## Cr4Ru (I4/m, #87), (001)-plane biaxial strain: +2%, cell clamped out of plane
PET-OMAD-S (machine-learned potential) results
lowest optical phonon at the zone centre (negative if imaginary): 138.3 cm⁻¹

## FrKBr2 (R-3m, #166)
vdW-DF2 results
volume: 45 Å³/atom

## scandia (P63/mmc, #194)
MS-PBEl results
energy of formation: -3.4 eV/atom
experimental value: Sc2O3 (Ia-3): formation enthalpy -1908.7 kJ/mol (298 K)

## ramsdellite-type titanium dioxide, (100)-plane biaxial strain: +2.4%, cell clamped out of plane
DFT (r2SCAN) results
remark: without LO-TO splitting
top optical phonon: 832 cm-1
experimental value: unstrained TiO2 (rutile, P42/mnm): highest zone-centre phonon 826 cm⁻¹ (B2g, highest Raman-active mode)

## Zn2GeSiN4 (Pm, #6)
SG4 results
volume: 11 Å³/atom

## CaNi3B (P4mm, #99), lattice fixed to that of CaPt3B
LDA (VWN) results
remark: doubtful: a control may not isolate what it is meant to, or may not be quite as described
density of states within about 0.2 eV of the Fermi level: 0.625 states/eV per atom

## ordered Mg0.5Hg0.5S (Pmn21, #31)
DFT (PBEsol) results
elastic Debye temperature: 213.2 K

## VZrCN (R3m, #160)
rVV10 results
density of states within about 0.2 eV of the Fermi level: 0.487 states/eV per atom
mean Fermi velocity: 3.702 10⁵ m/s